First-principles data

[BSE on r2SCAN] (ClF2)(BF4) (difluorochloronium tetrafluoroborate) (Amm2, orthorhombic): X-ray linear dichroism (XLD) at the chlorine K edge = 2.05 Mb, BSE depth of the lowest-energy Cl K-edge XAS peak below the CBM = 6.9 eV
[r2SCAN meta-GGA] BeSi4S9 (P42/mnm, tetragonal): density ρ = 2.12 g/cc, ΔE vs. competing phases = 26 meV per atom, cohesive energy E_c = 4.31 eV per atom
[r2SCAN meta-GGA] MgTi2TaN4 (P4/mmm): G = 204 GPa, Young's modulus = 495 GPa
[r2SCAN+rVV10] MgCdZn2Te4 (Pm, monoclinic): E_form = -0.63 eV per atom
[DFT (PBEsol)] ZrB12 (zirconium dodecaboride) (Fm-3m, cubic): ω_log = 23.9 meV, London penetration depth λ_L in the clean limit = 38 nm, ξ_0 (clean limit) = 362 nm, Fermi-surface variation of the superconducting energy gap Δ = 10 %, product λ⟨ω²⟩ of EPC constant and mean square phonon frequency = 1161 meV²
[HSEsol] ZnGaAlSiAs4 (I-4): calculated minimum direct band gap = 1.71 eV, density ρ = 4.68 g/cc
[r2SCAN meta-GGA] CdIr2Se4 (P-3m1, trigonal): volume per atom = 24.0 A^3/atom
[an independent-particle absorption spectrum (r2SCAN, shifted to HSE06's gap)] LaDyTi2O5S2 (I4mm, tetragonal), gap: HSE06, wavelength: 589, thickness: 500 (remark: 4f levels left out): calculated optical absorption edge minus bandgap = 0.91 eV, refractive index at a wavelength of 589 nm = 2.52, birefringence (λ = 589 nm) = 0.029
[r2SCAN meta-GGA] ZnGa2GeN4 (I-42m, tetragonal): E_form = -0.47 eV per atom
[r2SCAN meta-GGA] CoTiTe (F-43m, cubic): E_form = -0.36 eV per atom
[r2SCAN meta-GGA] ordered K2Te1.5S1.5 (P1, triclinic): high-frequency dielectric constant ε_∞ (r2SCAN) = 6.57
[r2SCAN meta-GGA] NiAs-type magnesium telluride (P63/mmc, hexagonal), (11-24) facet: surface energy σ = 0.41 J/m^2
[an optimally tuned hybrid (PBE-based)] TlCu3In6SiTe13 (P1, triclinic): optimally tuned α_SR = 30.0 %, spread of the Wannier function used for tuning = 5.38 Å²
[r2SCAN meta-GGA] ScNbN2 (R-3m): E_form = -1.74 eV per atom
[PBEsol, with the gap widened to HSE06's] alpha-ZrNI (Pmmn), carriers: electrons: high-frequency dielectric constant with the band gap corrected to the HSE06 value = 5.8, total (electronic + ionic) dielectric constant with the gap shifted to that of HSE06 = 16.1
[HSE06 hybrid DFT] HoTa3O6 (P6322) (remark: 4f levels left out): calculated minimum direct band gap = 2.45 eV